Calculated properties

At the DFT-PBEsol level, AgAlTe2 in P-3m1 (+3% biaxial strain in the (0001) plane) shows a lowest q = 0 optical phonon frequency ν_opt (minus sign if imaginary) of 62.59 1/cm.